First-principles data

hybrid DFT (HSE06) predicts that a neutral Au-on-Ag antisite in AuAg in P-3m1 (36-atom cell) (remark: doubtful) has a DOS near EF (about ±0.4 eV) of 0.294 states/eV per atom.